Computed values

Crystal  Case  Theory  d(Mo–O) at the transition state for the bond being cleaved [Å]  Magnitude of the imaginary vibrational wavenumber at the saddle point, slab kept rigid [cm⁻¹]  net atomic Bader charges summed over the adsorbate in the transition state [e]  Zero-point energy contribution to the forward activation barrier [eV]
the reaction MoOCl3* → MoCl3* + O* on Mo(110) precovered with 10.7 H per nm²  1.12 nm² cell  rev-vdW-DF2  2.82  70  -1.83  -0.01